Computed values

- In4AlP3Sb2 in R3m, no. 160, (11-20)-oriented surface, 6.4 Å film: GGA-PBEsol theoretical lowest direct bandgap 0.479 eV
- PbF4 in I4/mmm, no. 139, sheet, 3 layers: PBE+D3(BJ) theoretical lowest direct bandgap 2.253 eV
- GeSiO4 in Cmmm, no. 65: HSE06@PBE theoretical lowest direct bandgap 4.625 eV
- Sc4InN5 in I4/mmm, (110) surface, 6.8 Å film: r²SCAN theoretical lowest direct bandgap 1.377 eV
- Cd3S2Se in P3m1, no. 156: revPBE theoretical lowest direct bandgap 0.771 eV
- CaWO4 in I4_1/a, no. 88: HSE06@PBE theoretical lowest direct bandgap 5.848 eV
- InOCl in Pmmn, no. 59, sheet, 1 layer: HSE theoretical lowest direct bandgap 4.389 eV
- Cu2InScO4 in P-3m1, no. 164, (11-20)-oriented surface, 4.9 Å film: r²SCAN+D3(BJ) theoretical lowest direct bandgap 0.750 eV